First-principles data

According to PBEsol+D3(BJ)+U, kesterite ZnCu2GeTe4 (ε = +1.5% along [001], all other strain components zero) has an E(ε) − E(0) of 1.361 meV atom⁻¹ and a stress along the uniaxial loading direction (positive for tension) of 1.187 GPa.